- Mg6Zn2Se5STe2 (space group Fmm2): SevenNet-0 (machine-learned potential) V/N 27.2 Å³/atom
- WMoSTe3 (space group P3m1), substitutional Sb on the S site (Sb_S) (next to 3 Mo), 1 in 6: r²SCAN+rVV10 lattice parameter along the a axis 3.465 Å, length of lattice vector c 27.63 Å, average of the 3 shortest interatomic distances from the doping site 2.772 Å, ΔV_atom/V_atom 1.446 %
- Zr3Ti3NiSb2 (space group P31m), neutral Ni on the Sb site (Ni_Sb), 27-atom cell, from the pure elements: PBEsol defect formation energy 2.14 eV
- Zr2Pt3Si4 (space group P21/c), neutral Si on the Pt site (Si_Pt) (7-fold site), 36-atom cell: r²SCAN average outward displacement of the defect's nearest neighbors -0.005 Å, maximum displacement of a host atom from its unrelaxed position 0.182 Å
- Ir7Rh3(010) slab (space group C2/m), 5.7 Å film: r²SCAN γ_surf 3.02 J/m2
- Lu2Sn2O7 (space group Fd-3m): rev-vdW-DF2 calculated widest band gap in the vicinity of the Fermi level 2.815 eV, calculated occupied-unoccupied gap 2.815 eV
- Nb3W2Mo (space group P4mm), neutral Mo on the Nb site (Mo_Nb) (next to 4 Mo and 4 W), 24-atom cell, from the pure elements: r²SCAN defect formation energy 0.07 eV
- fluorite-type AuIn2: MS-B86bl (remark: doubtful) electronic density of states near the Fermi level (within about 0.4 eV) 0.308 states/eV per atom